crystal, symmetry, case, experimental value, method, calculated minimum vertical band gap [eV]
LaScAg2Cd2Sb4, "P3m1, #156", -, -, r²SCAN, 0.531
C8H10INO, "P-1, #2", -, -, GW (G₀W₀@r²SCAN), 4.940
CaSb2O6, P4/mmm, -, -, HSE, 2.540
Ag4In4Se5S3, "P1, #1", under biaxial strain of +1% in the (001) plane, -, sX-LDA, 1.146
ordered Mg0.6Zn0.4Te, "Cm, #8", in the Cd3Zn2Te5 lattice, -, GGA-PBEsol, 1.722
Sr2GeO2Te2, C2/m, at 1.5 GPa, -, B3PW91, 1.891
stannite Cu2HgGeS4, -, -1% uniaxial strain parallel to [100], "unstrained Cu2HgGeS4 (high-temperature orthorhombic, Pmn21): band gap = 1.6 eV", r²SCAN, 0.335
Cd3Be5S4Se4, P3m1, at 4 GPa, -, sX-LDA, 1.274